DFT results

Calculations on a neutral C atom on P's site in bare InP(111)A-(2×2) (in-plane supercell area 1.80 nm²) with r2SCAN+rVV10 (remark: a carrier lies partly on the slab's underside; its electronic state is in doubt) yield a mean length of the C atom's bonds to the host (in the second atomic layer (a fourfold site)) of 2.22 Å.